Relaxed structures from a DFT study of the reaction C7H8N* + H* → toluidine at a full inhibitor layer of p-toluidine (bound by toluidine + OH* → C7H8N* + H2O; 4.2 per nm²) on amorphous HfO2 with 6.7 OH per nm²

They can include metastable forms and reference structures, such as a clean host or a free molecule. Learned potentials proposed many of the starting structures, and made any amorphous part.

A slab (C35H49Hf28N5O58), relaxed in r2SCAN+rVV10 with the first 49 atoms held:
175
Lattice="11.0452 0 0 -0.3012 10.8186 0 0 0 32.5" pbc="T T F"
H 3.936 6.808 6
O 4.147 7.473 6.655
H 0.503 1.544 7.021
H 2.618 3.776 7.005
O 1.034 0.885 7.479
O 1.971 3.436 7.627
H 6.892 8.544 7.691
O 1.544 9.102 7.869
O 9.528 8.735 8.066
Hf 3.057 7.979 8.209
H 4.377 10.627 8.22
O 2.018 6.307 8.3
O 4.565 9.685 8.312
O 6.901 8.257 8.61
Hf -0.088 9.996 8.559
O 10.165 4.413 8.75
Hf 2.333 1.742 8.914
O 4.261 1.958 8.916
Hf 1.026 4.792 8.981
H 6.879 6.044 8.958
O 9.872 0.572 9.287
O 6.962 5.309 9.578
O 7.571 2.533 9.751
Hf 8.725 8.243 9.782
O 1.72 0.124 9.932
Hf 5.617 9.168 10.042
O 1.548 3.061 10.13
Hf 8.717 4.309 10.109
O 3.958 7.954 10.117
Hf 5.618 2.347 10.356
O 9.403 6.454 10.389
O 10.53 9.066 10.431
O 5.564 0.263 10.567
Hf 8.797 1.012 10.78
O 7.66 9.826 10.836
O 0.983 5.385 10.872
O 5.046 4.194 10.951
O 6.887 7.56 10.973
O 9.74 2.813 11.216
Hf 6.206 5.764 11.69
O 1.466 8.172 11.661
Hf 0.733 10.249 11.7
Hf -0.152 6.857 11.828
Hf 0.517 3.438 11.92
O 7.726 4.499 11.956
O 4.279 2.079 12.061
O 6.846 1.814 12.203
Hf 3.387 7.977 12.179
O 5.192 9.052 12.168
O 9.963 0.175 12.254
O 0.991 1.484 12.344
O 4.165 6.108 12.334
O 2.803 10.168 12.542
Hf 5.154 0.297 12.635
O 10.29 5.032 12.581
Hf 4.012 3.998 12.745
O 9.397 8.094 12.784
Hf 7.372 8.676 12.757
O 2.084 3.894 13.186
O 6.725 6.867 13.463
O 6.677 10.444 13.515
Hf 7.448 3.124 13.632
O 5.734 4.224 13.641
O 0.449 9.912 13.713
O 0.396 6.875 13.89
Hf 10.781 1.073 13.984
O -0.07 3.154 14.242
O 3.045 8.106 14.245
O 8.849 1.741 14.261
O 4.402 0.227 14.511
Hf 10.235 5.142 14.561
Hf 10.175 8.592 14.736
Hf 2.247 10.089 14.737
O 8.278 4.695 14.817
H 5.694 4.998 14.941
O 7.925 8.723 14.857
O 1.558 1.22 15.091
O 3.197 5.19 15.117
Hf 7.916 0.13 15.153
O 6.574 1.858 15.18
Hf 1.854 3.32 15.212
O 3.861 2.834 15.4
Hf 7.486 6.663 15.393
Hf 1.945 6.806 15.364
O 9.628 10.52 15.35
O 9.503 6.82 15.596
O 0.756 5.085 15.786
O 0.975 8.626 15.824
O 5.813 5.419 15.858
Hf 4.927 1.276 16.155
O 3.15 10.53 16.644
H 5.996 9.481 16.671
N 6.251 10.468 16.768
Hf 4.188 4.603 16.866
H 9.165 8.945 17.087
N 2.988 6.698 17.34
H 3.84 7.263 17.344
N 6.996 7.354 17.321
N 2.146 3.685 17.446
H 1.495 1.097 17.546
H 2.673 10.454 17.476
O 4.932 2.769 17.638
H 7.364 4.413 17.571
H 1.559 4.492 17.645
H 6.253 6.793 17.742
H 0.356 6.387 17.755
C 6.372 0.036 18.113
H 7.964 1.494 18.124
C 8.757 8.878 18.083
C 7.648 8.058 18.325
C 1.777 1.5 18.513
H 5.365 2.752 18.501
C 2.29 6.949 18.547
H 4.473 9.472 18.468
C 2.106 2.853 18.6
C 0.913 6.702 18.632
C 7.155 1.039 18.69
H 9.474 3.956 18.732
C 7.406 4.492 18.653
N 5.095 5.268 18.694
H 10.138 10.328 18.814
C 5.063 10.273 18.897
C 9.317 9.668 19.075
C 8.597 4.236 19.313
H 4.457 5.711 19.348
C 6.248 4.879 19.36
C 1.772 0.695 19.649
H 1.227 10.457 19.56
C 2.931 7.432 19.697
H 3.985 7.69 19.658
C 7.19 8.018 19.655
H 10.196 6.71 19.838
C 0.223 6.885 19.821
C 2.359 3.388 19.87
H 6.339 7.393 19.894
C 6.911 1.456 19.989
H 2.57 4.448 19.966
C 4.839 10.685 20.198
H 7.533 2.231 20.418
C 8.83 9.653 20.38
C 7.771 8.785 20.649
C 8.701 4.308 20.706
C 5.907 0.882 20.768
C 6.352 4.931 20.761
H 4.062 10.198 20.779
C 2.043 1.22 20.911
C 2.233 7.588 20.891
H 10.44 0.405 21.035
C 2.315 2.586 20.999
H 10.821 4.545 21.03
C 0.872 7.3 20.984
H 10.246 2.904 21.237
H 5.476 5.218 21.339
C 9.981 3.954 21.403
C 7.549 4.66 21.41
C 9.363 10.571 21.438
H 7.36 8.74 21.654
H 8.867 0.389 21.836
H 2.768 7.942 21.768
H 1.478 10.145 21.883
H 2.491 3.034 21.973
C 2.012 0.36 22.14
H 10.108 7.548 22.108
C 5.674 1.35 22.172
H 4.831 2.047 22.212
C 0.13 7.402 22.283
H 9.788 10.023 22.283
H 9.901 4.113 22.48
H 7.587 4.718 22.494
H 6.548 1.875 22.559
H 2.973 0.375 22.662
H 5.445 0.515 22.837
H 1.257 0.708 22.849
H 0.244 6.485 22.869
H 0.499 8.225 22.898

A slab (C28H40Hf28N4O58), relaxed in r2SCAN+rVV10 with the first 49 atoms held:
158
Lattice="11.0452 0 0 -0.3012 10.8186 0 0 0 32.5" pbc="T T F"
H 3.936 6.808 6
O 4.147 7.473 6.655
H 0.503 1.544 7.021
H 2.618 3.776 7.005
O 1.034 0.885 7.479
O 1.971 3.436 7.627
H 6.892 8.544 7.691
O 1.544 9.102 7.869
O 9.528 8.735 8.066
Hf 3.057 7.979 8.209
H 4.377 10.627 8.22
O 2.018 6.307 8.3
O 4.565 9.685 8.312
O 6.901 8.257 8.61
Hf -0.088 9.996 8.559
O 10.165 4.413 8.75
Hf 2.333 1.742 8.914
O 4.261 1.958 8.916
Hf 1.026 4.792 8.981
H 6.879 6.044 8.958
O 9.872 0.572 9.287
O 6.962 5.309 9.578
O 7.571 2.533 9.751
Hf 8.725 8.243 9.782
O 1.72 0.124 9.932
Hf 5.617 9.168 10.042
O 1.548 3.061 10.13
Hf 8.717 4.309 10.109
O 3.958 7.954 10.117
Hf 5.618 2.347 10.356
O 9.403 6.454 10.389
O 10.53 9.066 10.431
O 5.564 0.263 10.567
Hf 8.797 1.012 10.78
O 7.66 9.826 10.836
O 0.983 5.385 10.872
O 5.046 4.194 10.951
O 6.887 7.56 10.973
O 9.74 2.813 11.216
Hf 6.206 5.764 11.69
O 1.466 8.172 11.661
Hf 0.733 10.249 11.7
Hf -0.152 6.857 11.828
Hf 0.517 3.438 11.92
O 7.726 4.499 11.956
O 4.279 2.079 12.061
O 6.846 1.814 12.203
Hf 3.387 7.977 12.179
O 5.192 9.052 12.168
O 9.967 0.155 12.253
O 0.984 1.474 12.349
O 4.168 6.114 12.326
O 10.293 5.037 12.591
O 2.802 10.172 12.561
Hf 5.173 0.31 12.653
Hf 4.016 3.998 12.792
O 9.41 8.095 12.827
Hf 7.378 8.67 12.765
O 2.066 3.854 13.14
O 6.762 6.866 13.464
O 6.702 10.433 13.526
Hf 7.462 3.135 13.602
O 5.774 4.288 13.633
O 0.472 9.904 13.731
O 0.435 6.865 13.892
Hf 10.772 1.044 13.972
O 8.851 1.723 14.248
O 10.948 3.14 14.227
O 3.067 8.111 14.255
O 4.437 0.2 14.526
Hf 10.256 5.153 14.569
Hf 2.301 10.097 14.749
O 8.299 4.712 14.823
Hf 10.21 8.597 14.763
H 5.758 5.101 14.879
O 3.197 5.186 14.895
O 7.907 8.72 14.925
O 6.53 1.862 15.023
O 1.549 1.205 15.098
O 3.845 2.862 15.143
Hf 1.8 3.268 15.135
Hf 7.915 0.15 15.17
Hf 7.537 6.672 15.408
Hf 1.975 6.801 15.351
O 9.625 10.506 15.358
O 9.555 6.827 15.609
O 0.791 5.063 15.787
O 5.813 5.53 15.816
O 1.02 8.599 15.851
Hf 4.956 1.393 16.163
Hf 4.198 4.472 16.544
H 8.326 2.241 16.614
O 3.244 10.598 16.682
N 6.692 0.118 17.026
H 4.09 7.134 17.134
N 3.268 6.531 17.236
H 8.988 9.015 17.157
O 5.054 2.934 17.411
N 2.239 3.614 17.352
H 6.1 10.036 17.403
N 7.185 7.072 17.468
H 2.765 10.548 17.517
H 1.294 1.101 17.567
C 8.311 1.862 17.633
H 1.614 4.378 17.594
H 6.52 6.431 17.883
C 7.45 0.824 18.016
H 0.694 6.345 17.971
H 9.789 3.285 18.237
C 8.864 8.685 18.179
C 1.817 1.443 18.455
C 2.321 2.742 18.487
C 2.746 6.701 18.546
C 7.913 7.694 18.469
C 9.122 2.493 18.567
C 1.383 6.517 18.794
H 10.283 10.096 18.891
C 9.595 9.306 19.173
C 7.382 0.495 19.367
C 2.011 0.579 19.533
H 4.633 7.191 19.458
H 1.344 10.375 19.474
C 3.576 7.004 19.631
C 2.925 3.182 19.67
H 3.292 4.203 19.731
H 6.424 10.511 19.689
C 7.733 7.376 19.828
C 9.079 2.149 19.916
C 0.882 6.567 20.088
H 7.007 6.614 20.101
H 10.862 6.431 20.245
C 8.175 1.156 20.294
C 9.421 8.985 20.519
C 2.667 0.998 20.689
C 3.09 2.328 20.747
H -0.011 2.647 20.666
C 8.47 8.011 20.82
C 9.981 2.828 20.906
H 9.836 3.912 20.899
C 3.065 7.057 20.921
C 1.714 6.815 21.179
H 8.108 0.868 21.339
H 10.334 10.736 21.37
H 2.581 9.843 21.512
H 3.588 2.692 21.64
H 0.191 9.254 21.643
C 10.226 9.67 21.583
H 3.735 7.282 21.745
C 2.894 0.064 21.841
H 9.801 2.467 21.919
H 8.296 7.741 21.858
H 3.854 0.262 22.322
H 2.117 0.178 22.603
C 1.177 6.799 22.58
H 0.101 6.973 22.588
H 9.766 9.56 22.567
H 1.358 5.83 23.056
H 1.652 7.56 23.202

A molecule (C7H9N), relaxed in r2SCAN+rVV10:
17
C7H9N
H -2.385 2.404 -1.101
C 1.77 -1.491 1.409
C 0.781 -0.678 0.624
C -0.098 0.198 1.263
C -1.018 0.951 0.553
C -1.092 0.856 -0.84
N -2.056 1.566 -1.552
C -0.217 -0.017 -1.489
C 0.698 -0.767 -0.763
H 2.404 -2.083 0.75
H 2.42 -0.854 2.014
H 1.267 -2.179 2.094
H -0.06 0.294 2.344
H -1.691 1.621 1.079
H -1.832 1.727 -2.521
H -0.259 -0.111 -2.569
H 1.368 -1.436 -1.294
